Calculated properties

We ran harmonic transition-state theory on optB88-vdW//rev-vdW-DF2 on the reaction MoCp(CO)* → Mo(Cp)* + CO* on Mo(111) (remark: the same calculation in rev-vdW-DF2 missed its lab check on barriers) and found that its base-10 logarithm of the forward reaction rate constant in s⁻¹ at 200 °C is 11.8, its base-10 logarithm of the forward reaction rate constant in s⁻¹ at 300 °C is 12.1, its base-10 logarithm of the forward reaction rate constant in s⁻¹ at 400 °C is 12.2 and its log10(k_rev/s⁻¹) at 300 °C, per site at unit coverages is 7.2.

When the reaction Ru(acac)2(CO)* → Ru(acac)(CO)* + acac* on Ru(10-15) (acac: acetylacetonate) is calculated with harmonic transition-state theory on RPBE//rev-vdW-DF2 (remark: the barrier may be far too high, as the path may not begin at the reactant's lowest pose; no saddle, and the path may rise further), the base-10 logarithm of the forward reaction rate constant in s⁻¹ at 200 °C is 5.0, the base-10 logarithm of the forward reaction rate constant in s⁻¹ at 300 °C is 6.1, the base-10 logarithm of the forward reaction rate constant in s⁻¹ at 400 °C is 6.9 and the log10(k_rev/s⁻¹) at 300 °C, per site at unit coverages is -2.9.